{"compound": "α-cristobalite SiO2(101) with a single-silanol surface concentration of 4.9 × 10¹⁴ cm⁻²", "system": "reaction O-H* + B(OMe)3 → O-B(OMe)2* + MeOH (first ligand exchange), computational cell spanning 1.63 nm^2", "method": "r²SCAN+rVV10", "remark": "this method missed its lab check on barriers", "activation barrier (from the adsorbed state) [eV]": 1.09, "transition-state energy (relative to the separated reactants) [eV]": 0.14, "reverse barrier (from the adsorbed products) [eV]": 0.94, "overall barrier (largest rise from any state to a later one, desorption included) [eV]": 1.09}